| Compound | Symmetry | Case | Theory | Remark | Result |
|---|---|---|---|---|---|
| Cd4 La3 Pt4 | Immm, #71 | - | BEEF-vdW | - | density of states within about 0.4 eV of the Fermi level 0.565 states/eV per atom |
| Ga1 Mg3 Ni2 | Fd-3m, #227 | neutral C interstitial, 24-atom cell | optB88-vdW | - | density of states within about 0.4 eV of the Fermi level 0.430 states/eV per atom |
| Al5 As3 Ga1 P3 | Pmm2, #25 | neutral vacancy on the P sublattice (site 2 of 3), 24-atom cell, from the pure elements | r²SCAN-L | doubtful: it includes the strain energy of another functional's geometry | formation energy 4.41 eV |
| Ca1 Co4 La1 | F-43m, #216 | neutral Co-on-Ca antisite, 24-atom cell | AM05 | - | density of states within about 0.4 eV of the Fermi level 1.475 states/eV per atom; spin polarisation near the Fermi level -68.32 %; net spin moment of the cell 20.64 μB; largest spin moment on one atom 1.656 μB |